Sr<sub>4</sub>MgTe<sub>5</sub> [I4/mmm]; MACE-MPA-0 (machine-learned potential) (remark: without LO-TO splitting); ω<sub>max</sub>(Γ): 185 cm-1
GeSi4C4Sn [I-4]; PET-OMat-S (machine-learned potential) (remark: without LO-TO splitting); ω<sub>max</sub>(Γ): 735 cm-1
Be<sub>4</sub>RuGe [F-43m]; DFT (PBEsol) (remark: without LO-TO splitting); ω<sub>max</sub>(Γ): 792 cm-1
Sr<sub>3</sub>Ta<sub>2</sub>ZrO<sub>9</sub> [P-3m1]; DFT (PBEsol) (remark: without LO-TO splitting); ω<sub>max</sub>(Γ): 761 cm-1
Ba<sub>2</sub>VO<sub>4</sub> [I4/mmm]; HSE06 hybrid DFT (remark: without LO-TO splitting); ω<sub>max</sub>(Γ): 587 cm-1
ordered Cs<sub>3</sub>Ta<sub>0.5</sub>Nb<sub>0.5</sub>Te<sub>4</sub> [P-43m]; DFT (PBEsol) (remark: without LO-TO splitting); ω<sub>max</sub>(Γ): 258 cm-1
MgCu<sub>2</sub>SiSSe<sub>3</sub> [Cm]; PET-MAD-S 1.6 (machine-learned potential) (remark: without LO-TO splitting); ω<sub>max</sub>(Γ): 446 cm-1
SrNb<sub>2</sub>Se<sub>6</sub> [P-31m]; SevenNet-l3i5+D3(BJ) (machine-learned potential) (remark: without LO-TO splitting); ω<sub>max</sub>(Γ): 253 cm-1
C<sub>4</sub>H<sub>10</sub>N<sub>2</sub>S<sub>4</sub> [P2<sub>1</sub>/c]; PET-OMAD-S+D3(BJ) (machine-learned potential) (remark: without LO-TO splitting); ω<sub>max</sub>(Γ): 3228 cm-1
BaPtP<sub>6</sub> [C2/m]; vdW-DF (remark: without LO-TO splitting); ω<sub>max</sub>(Γ): 445 cm-1
LaPdAl [P-6m2]; DFT (PBEsol) (remark: without LO-TO splitting); ω<sub>max</sub>(Γ): 285 cm-1
MnFeCo<sub>6</sub> [Cmmm]; DFT (PBEsol) (remark: doubtful; without LO-TO splitting); ω<sub>max</sub>(Γ): 274 cm-1
MgZn2Hg2Te5 [Cm]; PET-OMat-S (machine-learned potential) (remark: without LO-TO splitting); ω<sub>max</sub>(Γ): 251 cm-1
Ti<sub>3</sub>V<sub>3</sub>MoMn [R-3]; DFT (PBEsol) (remark: without LO-TO splitting); ω<sub>max</sub>(Γ): 324 cm-1
MgZrHg [P4/nmm]; PET-MAD-S 1.6 (machine-learned potential) (remark: doubtful: it relaxed to a cell whose proportions differ from the given one's by over 8%; without LO-TO splitting); ω<sub>max</sub>(Γ): 230 cm-1
Rb2SrZn2S4 [C2/m]; DFT (PBEsol) (remark: without LO-TO splitting); ω<sub>max</sub>(Γ): 321 cm-1
Nb<sub>15</sub>Ga [Pm-3m]; MACE-MPA-0 (machine-learned potential) (remark: without LO-TO splitting); ω<sub>max</sub>(Γ): 211 cm-1
Nb<sub>2</sub>HfO<sub>6</sub> [C2/c]; MACE-MPA-0 (machine-learned potential) (remark: without LO-TO splitting); ω<sub>max</sub>(Γ): 748 cm-1
In<sub>2</sub>CaGe [Fm-3m]; DFT (PBEsol) (remark: without LO-TO splitting); ω<sub>max</sub>(Γ): 168 cm-1
Hg<sub>3</sub>Zn<sub>3</sub>S<sub>4</sub>Se<sub>2</sub> [P3m1]; PET-OMat-S+D3(BJ) (machine-learned potential) (remark: without LO-TO splitting); ω<sub>max</sub>(Γ): 324 cm-1
Y<sub>3</sub>Cu<sub>2</sub>Au [P4/mmm]; DFT (PBEsol) (remark: without LO-TO splitting); ω<sub>max</sub>(Γ): 165 cm-1
NaLi<sub>3</sub>ZrSe<sub>2</sub>S<sub>2</sub> [Cmm2]; PET-MAD-S 1.6+D3(BJ) (machine-learned potential) (remark: without LO-TO splitting); ω<sub>max</sub>(Γ): 455 cm-1
NiCo<sub>2</sub>TiO<sub>6</sub> [R3]; r2SCAN meta-GGA (remark: without LO-TO splitting); ω<sub>max</sub>(Γ): 660 cm-1
Pb2Zr3O8 [C2/m]; SevenNet-l3i5 (machine-learned potential) (remark: without LO-TO splitting); ω<sub>max</sub>(Γ): 597 cm-1
Ag<sub>3</sub>ZrF<sub>7</sub> [R3m]; PET-MAD-S 1.6 (machine-learned potential) (remark: without LO-TO splitting); ω<sub>max</sub>(Γ): 548 cm-1
AgVS<sub>2</sub> [P6<sub>3</sub>/mmc]; MACE-MPA-0 (machine-learned potential) (remark: without LO-TO splitting); ω<sub>max</sub>(Γ): 379 cm-1
Y<sub>2</sub>CoCu [P4/mmm]; HSE06 hybrid DFT (remark: not the ground state; doubtful; without LO-TO splitting); ω<sub>max</sub>(Γ): 166 cm-1
hexagonal CaCo3CuB [P6/mmm]; SevenNet-0 (machine-learned potential) (remark: without LO-TO splitting); ω<sub>max</sub>(Γ): 641 cm-1
RbCaSbI6 [P312]; DFT (PBEsol) (remark: without LO-TO splitting); ω<sub>max</sub>(Γ): 189 cm-1
CaOsF<sub>6</sub> [R-3m]; HSE06 hybrid DFT (remark: without LO-TO splitting); ω<sub>max</sub>(Γ): 662 cm-1
cubic Sr2MoCdO6 [Fm-3m]; SevenNet-l3i5 (machine-learned potential) (remark: without LO-TO splitting); ω<sub>max</sub>(Γ): 813 cm-1
Mo<sub>4</sub>N<sub>3</sub> [C2/m]; PET-MAD-S 1.6 (machine-learned potential) (remark: without LO-TO splitting); ω<sub>max</sub>(Γ): 564 cm-1